Calculations on a Pt-on-Rh substitution in L12 NbRh$_{3}$ (16.7% Pt substitution) with r2SCAN meta-GGA yield a lattice parameter a of 3.882 Å, a mean dopant–neighbour distance over the 12 closest atoms of 2.745 Å and a volume change per atom of 1.265 %.